First-principles data

According to DFT-r2SCAN, Lu$_2$MoO$_5$ (space group P2/m) has a formation enthalpy of -3.19 eV/atom.
At the r2SCAN+U+rVV10 level, Cu$_3$O$_2$F$_2$ (space group P2$_1$/c) shows a mean atomic volume of 10.2 Å³/atom.
According to r2SCAN+rVV10, Mg$_2$HgO$_3$ (space group C2/m) has a mean atomic volume of 11.6 Å³/atom.
According to DFT-r2SCAN, La$_2$Ge$_2$VN$_5$ (space group P2$_1$2$_1$2$_1$) has a magnetic moment per atom of 0.00 μB per atom.
According to DFT-r2SCAN, Ta$_3$BC$_2$ (space group Pmmn) has a density of 14.24 g/cm^3, an energy relative to competing phases of 23 meV atom⁻¹, a cohesion energy of 8.28 eV/atom and a total DOS at the Fermi energy of 0.31 per eV per atom.
At the r2SCAN+rVV10 level, Cu$_2$O$_3$ (copper sesquioxide) (space group Fdd2) shows a density of 6.05 g/cm^3 and a cohesion energy of 3.96 eV/atom.
According to r2SCAN+rVV10, Sn$_3$Se$_5$ (space group C2/m) has a density of 5.78 g/cm^3, an energy relative to competing phases of 14 meV atom⁻¹ and a cohesion energy of 3.43 eV/atom.
At the r2SCAN+rVV10 level, GdIBr (space group P6$_3$mc) shows a mean atomic volume of 33.1 Å³/atom.
At the r2SCAN+rVV10 level, KNaMoO$_2$F$_4$ (space group P4/nmm) shows a formation enthalpy of -2.64 eV/atom.
At the DFT-r2SCAN level, Zn$_2$ZrO$_4$ (space group Pc) shows a formation enthalpy of -2.50 eV/atom.
According to DFT-HSE06, Ba$_4$Sb$_2$Te (space group I$\bar{4}$2d) has a calculated E$_{gap}$ of 1.58 eV.
At the r2SCAN+rVV10 level, V$_4$Mo$_3$O$_{19}$ (space group P2$_1$/m) (no spin) shows a formation enthalpy of -2.27 eV/atom.
At the r2SCAN, with a whole hole level, HfNbFe$_3$Rh (space group R3m) (element: Fe, hole: whole) shows a cross-section σ at the first iron K-edge NEXAFS peak with a full 1s hole of 0.0331 Mb.
According to the RPA on formation and cohesion (on r2SCAN's orbitals), Sc$_3$S$_4$ (space group C2/m) has an atomisation energy per atom within the random phase approximation (RPA) of 5.42 eV/atom and an E$_f$ (RPA) of -2.17 eV/atom.
At the r2SCAN+rVV10 level, BaSO$_4$ (barium sulphate) (space group P4/nmm) shows an incompressibility of 66 GPa. Experimentally, BaSO4 (barite, Pnma) has a bulk modulus of 54.5 GPa (isotropic polycrystal average).
According to DFT-r2SCAN, Sc$_2$InN$_3$ (space group I4/mmm) has a formation enthalpy of -1.42 eV/atom.
According to DFT-r2SCAN, CoGeS$_3$ (space group C222$_1$) has a magnetic moment per atom of 0.00 μB per atom.
At the r2SCAN+U level, Mn$_6$W$_2$O$_9$ (space group P$\bar{3}$1m) shows a magnetic moment per atom of 0.00 μB per atom.
At the DFT-r2SCAN level, Hf2TiN4 (space group Pnma) shows a mean atomic volume of 12.3 Å³/atom.
According to r2SCAN+rVV10, Y$_2$SbO$_5$ (space group P$\bar{1}$) has a magnetic moment per atom of 0.00 μB per atom.
At the DFT-r2SCAN level, Mn$_2$Pd$_5$Au$_5$ (space group C2/m) shows a formation enthalpy of -0.30 eV/atom.
According to r2SCAN+rVV10, TeS$_2$ (tellurium disulfide) (space group P$\bar{3}$m1) has a magnetic moment per atom of 0.00 μB per atom.
According to DFT-r2SCAN, Ag2HfO3 (space group P31m) has a formation enthalpy of -1.92 eV/atom.
At the DFT-r2SCAN level, WReSi (space group Pnma) shows a density of 15.30 g/cm^3, a cohesion energy of 6.75 eV/atom and a total DOS at the Fermi energy of 0.645 per eV per atom.